DFT results

When BaAsH [P2<sub>1</sub>/m, No. 11] is calculated with DFT (PBEsol), the hole effective mass m<sub>h</sub>* harmonically averaged over directions is 0.262 m_0, the isotropic shear modulus μ (Hill approximation) is 17.92 GPa, the Young's modulus (Voigt–Reuss–Hill average) is 45.40 GPa, the Poisson's ratio from the Hill-averaged bulk and shear moduli is 0.267 and the polycrystalline longitudinal elastic wave velocity v<sub>l</sub> is 3.459 km/s.